| Formula | Symmetry | Method | Remark | ΔHf [eV/atom] | measured |
|---|---|---|---|---|---|
| PdAu2Zn5 | I4/mmm | LDA | doubtful: it includes the strain energy of another functional's geometry | -0.26 | - |
| La2MnFe3As4 | P-4m2 | SOGGA | not the ground state; doubtful: it includes the strain energy of another functional's geometry | -0.59 | - |
| tetragonal Mn4Co3Pt | P4/mmm | PBEsol | - | -0.03 | - |
| tetragonal Y4Co3Pt | P4/mmm | MACE-MPA-0 (machine-learned potential) | - | -0.38 | - |
| rhombohedral Ca3SO6 | R-3 | LDA | - | -2.73 | - |
| tetragonal Pd2AgSb | P4/mmm | r²SCAN | - | -0.25 | - |
| IrCoNi2Al4 | Cm | PET-OMat-S (machine-learned potential) | - | -0.69 | - |
| hexagonal Zr6RuSi2 | P-62m | LDA | - | -0.62 | - |
| trigonal arsenic(III) selenide | P-3m1 | rev-vdW-DF2 | - | -0.12 | As2Se3 (phase not stated): formation enthalpy = -102.6 kJ/mol |
| tetragonal CuPbSeF | P4/nmm | HSE06 | doubtful: it includes the strain energy of another functional's geometry | -1.14 | - |
| Cs2TiI6 | Fm-3m | PET-MAD-S 1.6 (machine-learned potential) | - | -1.49 | - |
| orthorhombic Mg3STe2 | Imm2 | LAK | - | -1.17 | - |